DFT results

With r²SCAN+rVV10 shifted to the HSE06 gap, we obtain for Cs3KCu2Cl6 (P-3m1) a long-wavelength index of refraction of 1.56, a clamped-ion dielectric permittivity ε(∞) of 2.42, a refractive index at 589 nm of 1.58, a long-wavelength refractive-index anisotropy of 0.029, a 589 nm birefringence of 0.031 and an Abbe number V_d of 39. Calculations on K2MgWO2(PO4)2 (P4_12_12) with HSE06 hybrid DFT yield a theoretical E_g^dir of 4.95 eV, a theoretical fundamental gap including spin–orbit effects of 4.86 eV and a theoretical minimum direct band gap with spin-orbit coupling of 4.89 eV. Calculations on Cd2P2O7·2H2O (P-1) with r2SCAN meta-GGA yield a mean Bader basin volume V_Bader of Cd of 14.4 Å^3, a mean Bader basin volume V_Bader of H of 1.8 Å^3, a mean Bader basin volume V_Bader of P of 2.8 Å^3 and a mean Bader basin volume V_Bader of O of 15.0 Å^3. Calculations on SrBi2O6 (P-31m) with r2SCAN meta-GGA yield a bulk elastic modulus of 83 GPa. Calculations on Sr8AgZn2 (C2/m) with r2SCAN meta-GGA (remark: metallic, and in good metals electrons carry most of the heat) yield a bulk-to-shear modulus ratio of 1.99, a longitudinal sound velocity v_L of 2.84 km/s, a speed of sound (transverse waves) of 1.56 km/s, an average sound velocity of 1.73 km/s, a θ_Debye of 151 K and a κ_L,min of 0.28 W/(m K). Calculations on Bi2Ti2O7 (bismuth pyrotitanate) (Ima2) with r2SCAN meta-GGA yield a DOS effective mass m_d* of the conduction band of 6.6 m_e, an effective DOS N_c (T = 300 K) of 4.2e+20 cm^-3, an energy of the next conduction band above the lowest one of 0.00 eV, a hole eff. mass of 4.1 m_e, a hole density-of-states effective mass of 4.1 m_e and an effective density of states in the valence band at 300 K of 2.1e+20 cm^-3. Calculations on Ti2NbTe (P4/mmm) with r2SCAN meta-GGA yield a volume-normalized absorption cross section of a small nanosphere in water (400–700 nm) of 13 μm²/μm³ and a volume-normalized absorption cross section of a small nanosphere in water (700–1350 nm) of 4.1 μm²/μm³. With r2SCAN meta-GGA, we obtain for TaFe6P4 (P-6m2) an average Bader charge of Ta of 1.50 e, an average Bader charge of Fe of 0.33 e and an average Bader charge of P of -0.88 e. With r2SCAN meta-GGA, we obtain for V12AuGe3 (Pmmm) an electron occupation of the 4p subshell per germanium atom of 3.3 and a centre of gravity of the occupied Ge 4p states with respect to the Fermi energy of -3.68 eV. Calculations on Sc6Te3SeS2 (C2/m) with r2SCAN meta-GGA yield an electronic density of states N(E_F) with SO coupling of 0.39 per eV per atom. With r2SCAN meta-GGA, we obtain for YMg2Pd3 (P4/mmm) a spectral width of the indefinite-permittivity range of 0.00 eV and an absorptive part ε_2 of the interband dielectric function averaged from 800 to 2500 nm of 26. Calculations on WMn4Al3 (P4/mmm) with r2SCAN meta-GGA yield a ΔE_f of -0.15 eV per atom. With r²SCAN+rVV10, we obtain for RbNaSn2Br6 (R3) a DOS effective mass m_d* of the conduction band of 1.9 m_e, an effective DOS N_c (T = 300 K) of 6.7e+19 cm^-3, an energy of the next conduction band above the lowest one of 0.00 eV, a hole eff. mass of 0.33 m_e, a hole density-of-states effective mass of 0.31 m_e and an effective density of states in the valence band at 300 K of 4.4e+18 cm^-3. Calculations on AgZnSn (C2/m) with r2SCAN meta-GGA yield an imaginary part of the interband dielectric function at 3 eV of 11 and an imaginary part of the interband dielectric function at 5 eV of 3.0. With r2SCAN meta-GGA, we obtain for LaY4S5 (Immm) a modulus of elasticity in shear of 46.0 GPa, a Young modulus of 119 GPa, a Poisson's coefficient ν of 0.29, a ρ_calc of 4.95 g/cm^3, a B of 96.0 GPa and a universal anisotropy index A^U of 2.7. With r2SCAN meta-GGA, we obtain for Mg14CrAl (Amm2) an electron occupation of the 3d subshell per chromium atom of 5.1, a centre of gravity of the occupied Cr 3d states with respect to the Fermi energy of -2.02 eV, an electron occupation of the 3p subshell per aluminum atom of 3.5 and a centre of gravity of the occupied Al 3p states with respect to the Fermi energy of -2.66 eV. With r²SCAN+rVV10, we obtain for K3La2BiS6 (C2/m) an electron occupation of the 3p subshell per potassium atom of 6.0, a K 3p-band center vs. VBM (occupied states) of -12.59 eV, an electron occupation of the 5d subshell per lanthanum atom of 1.7, an electron occupation of the 4f subshell per lanthanum atom of 0.2, a La 4f-band center vs. VBM (occupied states) of -0.71 eV and an electron occupation of the 6s subshell per bismuth atom of 2.0. With r2SCAN meta-GGA, we obtain for Y4Co7Sn6 (Im-3m) a DOS(E_F) of 0.40 per eV per atom. Calculations on Cu15Ti2V3S20 (P-42m) with r2SCAN meta-GGA yield a modulus of elasticity in shear of 23.0 GPa, a Young modulus of 58.6 GPa, a Poisson's coefficient ν of 0.27, a ρ_calc of 3.87 g/cm^3, a B of 43.1 GPa and a universal anisotropy index A^U of 0.86. Calculations on Mg4WRh5 (P4/mmm) with r2SCAN meta-GGA yield a DOS(E_F) of 0.52 per eV per atom. With r2SCAN meta-GGA, we obtain for Pd2Pt5Bi (Pbam) a V/N of 16.3 Å^3/atom. Calculations on Y(OH)2Cl (P2_1/m) with HSE06 hybrid DFT yield a theoretical electronic band gap of 6.20 eV. With r2SCAN meta-GGA, we obtain for CrGeOS (Cm) a mean Cr spin magnetic moment including the spin polarization it induces of 4 Bohr magnetons. Calculations on MgInSn3 (Ama2) with r2SCAN meta-GGA yield a theoretical electronic band gap of 0.00 eV. Calculations on WTe2 (tungsten ditelluride) (R3m) with r²SCAN + spin-orbit coupling yield a VB spin splitting of 510 meV and a spin splitting Δ_CB of 180 meV. Calculations on Tl4Y3UTe8 (R-3m) with r²SCAN+rVV10 yield an in-plane (ab) hole effective mass of 10 m_e. Calculations on MgAu5As (P4/mmm) with r2SCAN meta-GGA yield a resistivity–mean free path product along the worst axis of 11.4 ×10⁻¹⁶ Ω m². With r2SCAN meta-GGA, we obtain for Ca8PdAg2 (C2/m) a minimum Ca–Ag interatomic distance of 3.06 Å and a minimum Ca–Pd interatomic distance of 3.10 Å. With r2SCAN meta-GGA, we obtain for Ra3NpO6 (C2/m) a m_e* of 39.00 m_e. With r2SCAN meta-GGA, we obtain for CaNiSb (Pnma) an unscreened intraband plasma energy of 3.38 eV, a minimum unscreened plasma energy over polarizations of 2.68 eV, a first (lowest) plasmon energy of 14.89 eV, a solar-weighted absorptance of an optically thick sample of 56 %, a daylight transmittance of a 10 nm film of 34 % and a spectral width of the indefinite-permittivity range of 0.00 eV. With r²SCAN+U, we obtain for BaSr4Fe5O15 (Cmmm) an average Bader charge of Ba of 1.57 e, an average Bader charge of Sr of 1.64 e, an average Bader charge of Fe of 1.96 e and an average Bader charge of O of -1.19 e. Calculations on EuMo2Ge2N (P4/mmm) with r2SCAN meta-GGA yield an imaginary part of the interband dielectric function at 3 eV of 16 and an imaginary part of the interband dielectric function at 5 eV of 8.0.